| Crystal | Space group | Case | Functional | Remark | Result |
|---|---|---|---|---|---|
| HfCuSn | P31m | Li substituting for Cu, 1 in 9 | PBEsol | - | mean density of states in a window of roughly ±0.4 eV centred on E_F 0.448 states/eV per atom |
| CaAg4P2 (001) | P4_2/mnm | 4.1-Å-thick slab | PBEsol | - | E_vac − E_VBM 4.55 eV |
| YSc3Ge8 | C222 | - | PBEsol | - | mean density of states in a window of roughly ±0.4 eV centred on E_F 0.406 states/eV per atom |
| Ca3Mg2Au3 | P63/mcm | - | r2SCAN | - | a 8.584 Å; c 5.988 Å |
| PtF3 | P321 | - | PBEsol | - | mean density of states in a window of roughly ±0.4 eV centred on E_F 0.427 states/eV per atom |
| YInI6 | - | neutral Y vacancy in a sheet, 32-atom cell | r2SCAN | - | total spin moment per cell 3 μB; largest atomic spin magnetic moment 0.381 μB |
| CaIrSn (100) | P4/nmm | 6.6-Å-thick slab | WC | doubtful | mean density of states in a window of roughly ±0.2 eV centred on E_F 0.531 states/eV per atom |
| Cd2SnGeP2As2 | C2 | - | PBEsol | - | formation energy per atom -0.08 eV per atom |
| Al5Sb3Se3 | Pmm2 | - | r2SCAN | - | mean atomic volume 28.5 A^3/atom |
| Ni3In (311) | Pm-3m | 5.6-Å-thick slab | PBEsol | - | mean density of states in a window of roughly ±0.2 eV centred on E_F 1.205 states/eV per atom; spin polarisation near the Fermi level -43.51 %; largest atomic spin magnetic moment 0.514 μB |
| Hf4TiSSe9 | - | neutral point defect Ti_Hf (site 2 of 4) in a sheet, 30-atom simulation cell | HSE06 | - | E_vac − E_CBM 5.02 eV |
| Rb2WF4Cl2 | C2/m | - | r2SCAN | - | minimum nearest-neighbour distance 1.946 Å |
| U2AsN2 | P-3m1 | point defect Si_As, x_Si = 25% | r2SCAN | - | mean density of states in a window of roughly ±0.4 eV centred on E_F 0.803 states/eV per atom; spin polarisation near the Fermi level 89.63 %; total spin moment per cell 11 μB; largest atomic spin magnetic moment 1.538 μB |
| Pd2Au6Al (110) | C2/m | 11.6-Å-thick slab | PBEsol | - | mean density of states in a window of roughly ±0.2 eV centred on E_F 0.372 states/eV per atom |
| RbLi2YCl6 | R-3 | (11-20) surface, 6.5 Å film | r2SCAN+rVV10 | - | E_vac − E_VBM 7.32 eV |
| ordered Hf0.5Ti0.5B2 | I-4m2 | point defect Ag_Ti, 1/9 substitution | HSE06 | - | calculated energy gap between occupied and unoccupied states 0.000 eV |